Simulation summary

Ni2Co4Al3 (space group P-3m1)
functional: DFT-PBEsol
lowest optical phonon at the zone centre (negative if imaginary): 16.70 cm⁻¹

trigonal Fr<sub>3</sub>HI<sub>2</sub> (space group P-3m1)
functional: r2SCAN+SOC
theoretical band gap: 3.04 eV

Cd4SSeTe2 (space group Cmmm)
functional: DFT-r2SCAN
volume: 25.1 Å³/atom

orthorhombic Mn<sub>3</sub>Co<sub>3</sub>Al<sub>5</sub>Ge (space group Cmm2)
functional: MACE-MPA-0 (machine-learned potential)
formation energy: -0.41 eV/atom

WAlSe4 (space group Pmmm)
functional: PET-OMAD-S (machine-learned potential)
remark: without LO-TO splitting
highest zone-center phonon: 343 cm-1

tetragonal ZrTiCoSi<sub>2</sub> (space group I-4m2)
functional: SevenNet-l3i5 (machine-learned potential)
bulk modulus: 147 GPa

Zr3AlP (space group Cmcm)
functional: HSEsol
volume: 20.0 Å³/atom

cubic AsTe (space group Fm-3m)
functional: DFT-PBEsol
density of states within about 0.2 eV of the Fermi level: 0.497 states/eV per atom
mean Fermi velocity: 15.75 10⁵ m/s